DFT results

Within HSE06, the (010) facet of Cd2MgSSe2 (space group Cmc21) (3.6 Å thick film) is found to have an ionization energy of 6.4 eV.
The (110) surface of CaCoTeO5 (space group C2/c) (10.1 Å film) was studied in GGA-PBEsol, where its ionization energy equals 4.4 eV.